{"compound": "ScTaO4", "space_group": "C2/c", "method": "r2SCAN", "remark": "without LO-TO splitting", "top optical phonon [cm-1]": 822}
{"compound": "NbS", "space_group": "P-6m2", "system": "(10-10) biaxial strain, ε = -2%", "method": "HSE06", "remark": "without LO-TO splitting", "top optical phonon [cm-1]": 400}
{"compound": "SiGe4C", "space_group": "P3m1", "system": "under 6 GPa", "method": "PBEsol", "remark": "without LO-TO splitting", "top optical phonon [cm-1]": 664}
{"compound": "Ba4Cd2Sb3P", "space_group": "Cm", "method": "r2SCAN", "remark": "without LO-TO splitting", "top optical phonon [cm-1]": 226}